| Formula | Symmetry | Theory | Mean Bader basin volume (Nb) [Å³] | Mean Bader basin volume (O) [Å³] |
|---|---|---|---|---|
| diniobium pentoxide | P2$_1$/m | r2SCAN+rVV10 | 9.6 | 13.4 |